At the DFT-PBEsol level, perovskite SrZrO3 with 2 Ta for Zr and 1 Sr vacancy in 8 formula units (lowest arrangement found, stress-free, space group P1, pseudocubic axes a ≤ b ≤ c) (remark: not checked against measurements; includes local shifts around the defects) shows a site-averaged Zr polar displacement δa of 0.002 Å, an avg. Zr polar shift ∥ b of 0.009 Å and an average polar displacement of Zr along c of 0.024 Å.

According to DFT (LDA), (Bi, Na) co-doped SrZrO3 perovskite (1 Bi and 1 Na on Sr sites per 8 f.u.) (lowest arrangement found, stress-free, space group Pm, pseudocubic axes a ≤ b ≤ c) (remark: not checked against measurements; functionals give different space groups; includes local shifts around the defects) has a site-averaged Zr polar displacement δa of 0.007 Å, an avg. Zr polar shift ∥ b of 0.000 Å and an average polar displacement of Zr along c of 0.020 Å.

According to DFT (LDA), perovskite SrZrO3 with 1 substitutional Mg_Zr and 1 V_O in 8 formula units (lowest arrangement found, stress-free, space group P1, pseudocubic axes a ≤ b ≤ c) (remark: not checked against measurements; includes local shifts around the defects) has a site-averaged Zr polar displacement δa of 0.038 Å, an avg. Zr polar shift ∥ b of 0.015 Å, an average polar displacement of Zr along c of 0.007 Å and a P_ion (formal charges) of 4.6 μC cm⁻².

At the DFT (LDA) level, perovskite BaZrO3 with 1 substitutional Mg_Zr and 1 V_O in 8 formula units (lowest arrangement found, stress-free, space group Cm, pseudocubic axes a ≤ b ≤ c) (remark: not checked against measurements; functionals disagree on whether it's polar; includes local shifts around the defects) shows a site-averaged Zr polar displacement δa of 0.005 Å, an avg. Zr polar shift ∥ b of 0.005 Å and an average polar displacement of Zr along c of 0.046 Å.